Calculated properties

A Ga atom (bonded to 4 O; to 5 O without the defect; 2.09 Å from the defect) at an O vacancy holding one H (charge +1; as H on metal; the missing O was bonded to 1 In, 1 Ga and 2 Zn; nearest metals Zn at 2.1 Å, Ga at 2.1 Å, In at 2.1 Å, Zn at 2.3 Å and Zn at 3.3 Å) in amorphous InGaZnO4 was studied in r2SCAN meta-GGA (remark: such values missed their lab check; a learned potential made the glass), where its quadrupole coupling C_Q of ⁷¹Ga equals -22.5 MHz and its field-gradient asymmetry η equals 0.63.